Calculated properties

| crystal | symmetry | case | functional | remark | electron affinity [eV] |
|---|---|---|---|---|---|
| tetragonal digallium pentatelluride | I4/m, tetragonal | (101) facet, slab thickness = 10.3 Å | rSCAN | - | 4.30 |
| InAlSe3 | - | sheet | DFT-PBEsol | doubtful | 5.14 |
| monoclinic GePdZr | P21/m, monoclinic | (010) facet, slab thickness = 3.9 Å | r²SCAN+SOC | - | 4.35 |
| rhombohedral AgF2Rb | R-3m, rhombohedral | (10-10) facet, slab thickness = 4.7 Å | DFT-HSE06 | - | 2.14 |
| 2H-silver aluminate | - | (10-10) facet, slab thickness = 7.5 Å | HISS | - | 3.06 |
| tetragonal ordered Mg0.2Zn0.8Se | I-4, tetragonal | (100) facet, slab thickness = 18.0 Å | BEEF-vdW | - | 4.83 |
| trigonal Al3As2InSb2 | P3m1, trigonal | (11-20) facet, slab thickness = 8.5 Å | optB88-vdW | - | 3.95 |
| monoclinic Al2In3N3P2 | Cm, monoclinic | (010) facet, slab thickness = 7.2 Å | optB88-vdW | - | 4.30 |
| monoclinic Cu2HgS3SeSi | Cm, monoclinic | (010) facet, slab thickness = 11.6 Å | DFT-PBEsol | - | 4.72 |
| tetragonal CrO4Pd | I41md, tetragonal | (110) facet, slab thickness = 6.7 Å | DFT-r2SCAN | - | 6.50 |
| tetragonal Cd2HgSSe2 | I-4m2, tetragonal | (100) facet, slab thickness = 8.5 Å | DFT-PBEsol | - | 4.58 |
| Al4CO4 | Cmc21 | (110) surface, 9.6 Å film | rSCAN | - | 3.93 |
| monoclinic Cu2HfS2Se | C2/m, monoclinic | (100) facet, slab thickness = 9.2 Å | WC | - | 3.82 |
| hexagonal CuMgP | P-62m, hexagonal | (10-10) facet, slab thickness = 21.7 Å | r²SCAN+rVV10 | - | 2.95 |
| orthorhombic AuGaTe2 | Ibam, orthorhombic | freestanding sheet, 2 monolayers | SCAN | - | 4.54 |
| rhombohedral CaHPZn | R-3m, rhombohedral | (11-20) facet, slab thickness = 8.0 Å | DFT (LDA) | - | 2.76 |